DFT results

crystal	system	theory	remark	result
a-InGaZnO4	Ga atom (bonded to 5 O; to 4 O without the defect; 3.28 Å from the defect) at an O vacancy (charge +2; the missing O was bonded to 2 Ga and 1 Zn; nearest metals Zn at 1.6 Å, Ga at 2.3 Å, Ga at 2.3 Å, Ga at 2.6 Å and Ga at 3.2 Å)	HSE06 on r2SCAN geometries	such values missed their lab check; a learned potential made the glass	gallium-71 quadrupolar coupling C_Q -12.2 MHz
gaseous SiMe(NH2)	name: amido(methyl)silicon	ωB97M-V without VV10//ωB97X-D3(BJ)	not checked against measurements	mean static electronic polarisability 8.50 Å³
gas-phase reaction AuCl(PF3)⁻ → AuCl⁻ + PF3	-	ωB97M-V//ωB97X-D3(BJ)	not checked against measurements	dissociation energy (T = 0 K) 1.14 eV
m-phase HfO2 (P21/c) containing lutetium at 12.5% and niobium at 12.5% of all cations	0 GPa, Hf24Lu4Nb4O64 quasirandom supercell, single configuration	r2SCAN+rVV10	-	mean qB(Lu) 2.21 e; mean qB(Hf) 2.72 e; mean qB(Nb) 2.88 e; mean qB(O) -1.34 e
breakup of surface-bound SiFI2 into surface-bound SiI2 and F fragments on (021)-oriented, Si-terminated C49 TiSi2 (crystal axes chosen so that a < c < b)	-	optB88-vdW//rev-vdW-DF2	the same calculation in rev-vdW-DF2 missed its lab check; the surface itself rearranges; only an estimate, as no saddle converged	reaction barrier measured from the adsorbed reactant 0.61 eV
ZrO2 with the monoclinic P21/c structure, Cd acceptors on 3.12% of the cation sublattice, O-site vacancies (1.56%) providing charge compensation	0 GPa, Zr31CdO63 quasirandom supercell, single configuration	r2SCAN+rVV10	-	effective coordination number (ECN) of Cd 5.7; mean bond distance of Cd to its bonded neighbours 2.256 angstrom; effective coordination number (ECN) of Zr 6.6; mean bond distance of Zr to its bonded neighbours 2.139 angstrom; effective coordination number (ECN) of O 3.4; mean bond distance of O to its bonded neighbours 2.142 angstrom
OH-terminated α-quartz SiO2(0001) (geminal silanols, 9.7 OH/nm²)	etch step (*O)Si(OH)3 + H2O(g) + NH3(g) → *OH + NH3(g) + Si(OH)4(g) (H2O breaking the last Si-O back bond, with NH3 as the proton's relay; once the site has reacted with 1 H2O), simulation cell of 1.44 nm²	rev-vdW-DF2//r2SCAN+rVV10	r2SCAN+rVV10 missed its lab check on barriers; other bonds change too	reverse activation barrier with respect to the adsorbed final state 0.50 eV; overall energy barrier (largest increase from any state to a subsequent one, including desorption) 2.05 eV
AlEt2Cl adsorbed on hydroxylated α-Al2O3(0001), with 15.3 bridging OH per nm²	intact molecule, surface coverage 0.73 nm^-2	r2SCAN+rVV10	-	q_ads (Bader, net) 0.05 e; adsorption-induced vacuum level shift 0.90 eV